[r2SCAN+D3(BJ)] zirconium pentatelluride in Cmcm, isolated sheet, 2 layers thick (remark: doubtful): cleavage energy = 0.28 J/m2